Computed values

formula, symmetry, system, method, result, experiment
CaSb2TiS6, R3, -, PBEsol, ΔHf -0.93 eV atom⁻¹, -
HfSnGe2O8, I-4, -, SevenNet-l3i5 (machine-learned potential), lowest zone-centre optic mode frequency (negative when imaginary) 109.4 cm⁻¹, -
cinnabar HgTe, -, -, PET-MAD-S 1.6+D3(BJ) (machine-learned potential), incompressibility 20 GPa, "HgTe (zincblende, F-43m): bulk modulus = 44 GPa"
trigonal AlCrTiC, P-3m1, -1% biaxial strain in the (0001) plane, WC, volume per atom 12.1 Å3/atom, -